Calculated properties

r2SCAN gives HgO (mercury oxide) [No. 160] (remark: without LO-TO splitting) a top zone-centre optical mode of 290 cm-1.
PET-OMat-S+D3(BJ) (machine-learned potential) gives AlPS2Se2 [No. 5] (remark: without LO-TO splitting) a top zone-centre optical mode of 516 cm-1.
optPBE-vdW gives MgScRh [No. 107] (remark: without LO-TO splitting) a top zone-centre optical mode of 303 cm-1.
HSE06 predicts that Ta2NbRu [No. 123] (-1.5% (100) biaxial strain) (remark: without LO-TO splitting) has a top zone-centre optical mode of 267 cm-1.
PET-OMat-S (machine-learned potential) predicts that Ni6Zn2C [Fm-3m] (remark: without LO-TO splitting) has a top zone-centre optical mode of 657 cm-1.
r2SCAN gives SnSiO4 [I-4] (+3% biaxial strain in the (001) plane) (remark: without LO-TO splitting) a top zone-centre optical mode of 978 cm-1.
PBEsol predicts that Ga4InAl2N7 [No. 160] (remark: without LO-TO splitting) has a top zone-centre optical mode of 732 cm-1.
SevenNet-0+D3(BJ) (machine-learned potential) gives In3GaSe3S [Cm] (+0.5% uniaxial strain along [001]) (remark: without LO-TO splitting) a top zone-centre optical mode of 266 cm-1.